| compound | space group | case | method | result | lab value |
|---|---|---|---|---|---|
| ZnGeSn2O6 | R3 | - | DFT (PBEsol) | mean electronic relative permittivity 6.167; long-wavelength refractive index (mean over directions) 2.483 | - |
| CsK₃Ta₂Cl₁₂ | P4̄m2 | - | DFT (PBE) | energy of formation -1.63 eV per atom | - |
| MnP-type PdSi | Pnma | (100) surface, 11.1 Å film | rev-vdW-DF2 | density of states within about 0.2 eV of the Fermi level 0.373 states/eV per atom | - |
| Ba₂SrTi₃O₉ | P3m1 | - | DFT (PBE) | lattice constant a 5.693 Å; lattice constant c 7.013 Å | - |
| CdHg₂Te₃ | - | (010) surface slab, parent-cubic {110} orientation, with a thickness of about 14 Å | hybrid DFT (HSE06) | ionization potential 5.46 eV | - |
| NaH | Fm3̄m | - | DFT (PBEsol) | lattice constant a 4.791 Å; density 1.449 g/cm³; mean distance to the nearest neighbour 2.396 Å; mean distance from Na to its 6 nearest neighbours 2.396 Å | a = 4.879 Å (fcc), density 1.36 g/cm³ (rock salt, X-ray density) |
| Hg₂SeTe | R3m | (112̄0) face, slab thickness = 9.1 Å | RPBE | electron affinity 4.17 eV | - |
| 2H-SnS2 | P-3m1 | sheet, 3 layers | PBE+D3(BJ) | electron affinity 5.19 eV | SnS2 (P-3m1): electron affinity 4.16 eV (single crystal, 300 K, slight surface contamination, possible band bending, XPS and IPES) |